First-principles data

We ran r²SCAN-D4//ωB97X-D3(BJ) on the gas-phase dissociative electron attachment e⁻ + BMe2Ph → BMe2⁻ + Ph (remark: not checked against measurements) and found that its thermodynamic threshold (T = 0 K) is 4.75 eV.
When the prereactive complex of the gas-phase abstraction Zr(N(CH₃)₂)4 + OH → Zr(CH₃NCH₂)(N(CH₃)₂)3 + H₂O (doublet spin state) is calculated with ωB97X-D3(BJ), the r_C–H (bond cleaved in the reaction) is 1.10 Å, the C-H MBO (bond broken on reaction) is 0.95, the O–H distance (bond formed in the reaction) is 2.41 Å and the Mayer bond order for the oxygen–hydrogen bond established in the course of the reaction is 0.00.